DFT results

compound	theory	segregation energy from the bulk [eV]	shift of the electron barrier [eV]
B for Si in plane 5 (site 2, with 4 Si as neighbours) at a contact of amorphous Ti0.50Si0.50 on Si, sample 5	r2SCAN (VASP, unrelaxed, k points: 4)	-0.53	0.848